Computed values

According to BLYP, the scandium yttrium oxide ScYO<sub>3</sub> (space group P3m1) has an atomic volume of 13.0 Å3/atom.
At the r2SCAN level, the niobium titanium nitride Nb<sub>4</sub>TiN<sub>5</sub> (space group I4/mmm) (under biaxial strain of +0.5% in the (100) plane) shows a cell length c of 22.27 Å, a density ρ of 7.690 g/cm^3, an average nearest-neighbor distance of 2.152 Å, a smallest first-neighbour distance of nitrogen of 2.055 Å, a longest N bond length in the first coordination shell of 2.295 Å and a strain perpendicular to the (100) plane of -0.409 %.
At the PBEsol level, CuIn intermetallic (space group P4/mmm) (lattice parameters set to AgIn values) shows a computed bandgap of 0.00 eV.
At the PET-OMAD-S (machine-learned potential) level, ordered Sn<sub>0.1</sub>Si<sub>0.4</sub>Ge<sub>0.5</sub> (space group I-4m2) shows an elastic constant C<sub>44</sub> of 43.93 GPa, a ν<sub>VRH</sub> of 0.272, a theoretical Vickers hardness (H<sub>v</sub>, empirical model) of 5.604 GPa, a longitudinal sound velocity v<sub>l</sub> (polycrystalline) of 5.203 km/s, a transverse sound velocity v<sub>t</sub> of the polycrystalline aggregate of 2.911 km/s and a Debye temperature from elastic wave velocities of 341.6 K.
At the PBEsol level, MgSiNSb (space group P3m1) shows a Hill shear modulus of 28.45 GPa, an E<sub>VRH</sub> of 74.06 GPa, an elastic constant C<sub>11</sub> of 139.1 GPa, an elastic constant C<sub>12</sub> of 39.89 GPa, an elastic constant C<sub>13</sub> of 23.56 GPa and an elastic constant C<sub>33</sub> of 113.8 GPa.
At the PBE level, CuCo<sub>2</sub>Ni intermetallic (space group I4/mmm) shows a Drude plasma energy ħω_p along the c axis of 6.067 eV, a product of resistivity and electron mean free path, averaged over directions of 6.632 10⁻¹⁶ Ω m², a ρ<sub>0λ</sub> within the basal plane of 6.460 10⁻¹⁶ Ω m² and a (ρλ)_c of 7.004 10⁻¹⁶ Ω m².
At the PET-OMat-S (machine-learned potential) level, the rubidium manganese fluoride Rb<sub>2</sub>MnF<sub>4</sub> (space group I4/mmm) (under biaxial strain of -0.75% in the (001) plane) shows an atomic volume of 18.5 Å3/atom.
According to PBEsol, Ta2O5 (space group Pmm2) has a CBM effective mass of 0.56 mₑ.
According to PBEsol, the indium aluminum oxide InAlO<sub>3</sub> (space group P6<sub>3</sub>/mmc) (under biaxial strain of +0.5% in the (0001) plane) has a lowest q = 0 optical phonon frequency ν<sub>opt</sub> (minus sign if imaginary) of 91.46 cm-1, a mean high-frequency relative permittivity of 3.968, a directionally averaged long-wavelength refractive index of 1.992 and a n<sub>e</sub> − n<sub>o</sub> of -0.053.
At the PBE level, the tin oxide Sn<sub>6</sub>O (space group P-31c) shows a computed bandgap of 0.00 eV.
At the PBE level, TiNbN2 (space group P4/mmm) (+1.6% uniaxial strain along [001]) (remark: doubtful: the k-mesh, or the interpolation on it, may be too coarse) shows a DOS near E<sub>F</sub> (about ±0.2 eV) of 0.496 states/eV per atom and a mean magnitude of the group velocity on the Fermi surface of 7.207 10⁵ m/s.
According to PBEsol, ordered PbZr<sub>0.5</sub>Ti<sub>0.5</sub>O<sub>3</sub> (space group I4mm) (under biaxial strain of +2% in the (001) plane) has an a of 5.774 Å, a cell length c of 8.127 Å, a density ρ of 7.960 g/cm^3, an average nearest-neighbor distance of 2.064 Å, a smallest first-neighbour distance of zirconium of 1.942 Å and a longest Zr bond length in the first coordination shell of 2.256 Å.
At the PBEsol level, Ta2MoOs (space group Fm-3m) (-1.5% biaxial strain in the (001) plane) shows a DOS near E<sub>F</sub> (about ±0.2 eV) of 0.286 states/eV per atom, a mean magnitude of the group velocity on the Fermi surface of 5.080 10⁵ m/s, an energy difference ΔE with respect to the unstrained lattice of 13.52 meV per atom and an average in-plane stress (tensile positive) of -9.051 GPa.
At the PBEsol level, CuAl<sub>3</sub> intermetallic (space group I4/mmm) (lattice parameters set to AgAl<sub>3</sub> values) shows an average nearest-neighbor distance of 2.854 Å and a Cu-site bond length averaged over the 12 nearest neighbours of 2.854 Å.
According to PBE, the calcium lead titanium oxide CaPbTi<sub>2</sub>O<sub>6</sub> (space group Pmm2) has a lowest q = 0 optical phonon frequency ν<sub>opt</sub> (minus sign if imaginary) of 78.13 cm-1, a mean high-frequency relative permittivity of 5.302 and a directionally averaged long-wavelength refractive index of 2.303.
At the PBE level, the lithium nickel niobium oxide Li<sub>2</sub>Ni<sub>3</sub>NbO<sub>8</sub> (space group P6<sub>3</sub>mc) (under biaxial strain of -4.5% in the (0001) plane) shows an atomic volume of 9.5 Å3/atom.